Computed values

When Mg1 Te3 Zn2 [Cmc21, orthorhombic] is calculated with DFT (r2SCAN) (remark: without LO-TO splitting), the maximum zone-center phonon frequency (no LO-TO splitting) is 250 cm-1.

When Pb1 Si5 Sn2 [P-42m, tetragonal] (uniaxial ε_[001] = -2.25%, ε⊥ = 0) is calculated with PET-MAD-S 1.6 (machine-learned potential) (remark: without LO-TO splitting), the maximum zone-center phonon frequency (no LO-TO splitting) is 436 cm-1.

We ran hybrid DFT (HSE06) on Hf2 Mn1 W3 [R-3m, rhombohedral] (remark: without LO-TO splitting) and found that its maximum zone-center phonon frequency (no LO-TO splitting) is 286 cm-1.

When BaPd5 [P6/mmm] is calculated with DFT (PBEsol) (remark: without LO-TO splitting), the maximum zone-center phonon frequency (no LO-TO splitting) is 233 cm-1.